When a nitrogen–nitrogen defect pair ($\mathrm{N_{i}}$–$\mathrm{N_{i}}$) in monoclinic HfO$_2$ (P2$_1$/c) (charge 0, atom: Hf with 7 O at 2.09 to 2.26 Å and 2 N at 2.26 to 2.72 Å, 2.3 Å from the defect) is calculated with DFT (r2SCAN), the ground-state Bader charge of Hf is 2.64 e and the shift in the QTAIM atomic charge of Hf from its value in the defect-free crystal is -0.01 e.